DFT results

GGA-PBEsol gives tetragonal Mo₄VSi₁₀ in I4/mmm (external pressure of 7.5 GPa) a density of states within about 0.4 eV of the Fermi level of 0.197 states/eV per atom.
DFT-LDA gives monoclinic Zr₃HfS₈ in C2/m a density of states within about 0.4 eV of the Fermi level of 0.271 states/eV per atom.
GGA-PBE gives MnCrOS in Pm a density of states within about 0.4 eV of the Fermi level of 0.396 states/eV per atom, a spin polarisation near the Fermi level of -41.08 % and a largest spin moment on one atom of 4.179 μB.
GGA-PBEsol gives Zr2Fe3Ga in P63/mmc a density of states within about 0.4 eV of the Fermi level of 0.728 states/eV per atom, a spin polarisation near the Fermi level of 0.60 % and a largest spin moment on one atom of 1.583 μB.